Calculated properties

r2SCAN+rVV10//rev-vdW-DF2 gives Mo(PF3)2* on the Mo/N-terminated β-Mo2N(001) surface (remark: the same calculation in rev-vdW-DF2 missed its lab check; some starts fell apart, so it may be short-lived) a formation energy (reference phases: Mo(s), HF(g), PH3(g), H2(g)) of -5.13 eV.
r2SCAN+rVV10//rev-vdW-DF2 predicts that the CHCHCCC adsorbate on the Ni/Si-terminated NiSi(111) facet (remark: the same calculation in rev-vdW-DF2 missed its lab check) has a formation energy with CH4(g) and H2(g) as reference states of 7.60 eV.
DFT-r2SCAN predicts that Cl_i in low-density a-InGaZnO4 (ρ = 5.53 g/cm³) (at a site where it rests at charge -1 as a chloride ion, with Cl bonded to In at 2.55 Å, In at 2.71 Å, Fermi level at the conduction band minimum, against ½Cl2) (remark: a learned potential made the glass; not checked against measurements; one site in one model) has a ΔEf (charge -1) of -1.33 eV.
optB88-vdW//rev-vdW-DF2 predicts that CH2CH2I on CH3/Ru(0001) at a precoverage of 5.9 CH3/nm² (1.02 nm² cell) (remark: the same calculation in rev-vdW-DF2 missed its lab check on clean surfaces; an adsorbed state may be short-lived) has a ΔEf (vs. CH4(g), HI(g), H2(g)) of 0.98 eV.